When a neutral V(Si) center in CaRuFeSi₂ (I4̄m2, tetragonal) (25-atom simulation cell) is calculated with r²SCAN+rVV10, the spin polarization near EF is -22.20 %, the net magnetic moment of the simulation cell (spin only) is 8.668 Bohr magnetons and the maximum site-projected spin moment is 2.660 Bohr magnetons. When a sheet of Ta2CrS6 (C2/m) (1 layer) is calculated with PBEsol, the E_vac − EF is 5.43 eV. We ran PBEsol on the (010) surface of Cu2NiO3 (Pmmn) (9.3 Å film) (remark: not the ground state) and found that its average DOS within approximately ±0.2 eV of the Fermi level is 0.739 states/eV per atom and its spin polarization near EF is -5.51 %. We ran r²SCAN+SOC on Cu substituting for Pt (site 3 of 4) in HfPt9Sn2 (P4/mmm) (1 in 36) and found that its average DOS within approximately ±0.4 eV of the Fermi level is 0.265 states/eV per atom. When the WCo₄Al(101̄0) surface (P3̄m1, trigonal) (t_film = 4.0 Å) is calculated with PBEsol+DMFT, the largest long-lived d-shell local moment in the paramagnetic state is 0.867 Bohr magnetons, the largest instantaneous d-electron local moment is 1.635 Bohr magnetons and the quasiparticle mass enhancement is 2.184. We ran SCAN+rVV10 on the Ca₃ZnAl₃Sn₂(101̄0) surface (P6̄2m, hexagonal) (t_film = 6.3 Å) and found that its calculated band-gap energy is 0.00 eV. When the MoPt(101) surface (P4/mmm, tetragonal) (t_film = 6.8 Å) is calculated with BEEF-vdW, the E_surf is 2.25 J m⁻². When a film, in (010) orientation, of LuNi (thickness of about 8 Å, with substitution of the outermost Lu by Sc) is calculated with r2SCAN, the E_vac − EF is 3.72 eV. When CsKMoOF₅ (Imm2, orthorhombic) is calculated with HSE06, the volume per atom is 20.7 Å³ per atom. When InGa5Se5S (Cm) is calculated with PET-OMAD-S+D3(BJ) (machine-learned potential), the volume per atom is 23.1 Å³ per atom. When a C(O) center (next to 1 Ge) in Bi₂Ge₃O₉ (P6₃/m, hexagonal) (1 out of 18) is calculated with r²SCAN0, the calculated largest gap near EF is 4.125 eV, the calculated energy gap between occupied and unoccupied states is 4.125 eV, the net magnetic moment of the simulation cell (spin only) is 2 Bohr magnetons and the maximum site-projected spin moment is 0.871 Bohr magnetons. When CaFeNiAs2 (I-4m2) is calculated with PET-OMat-S (machine-learned potential) (remark: not the ground state), the volume per atom is 16.9 Å³ per atom.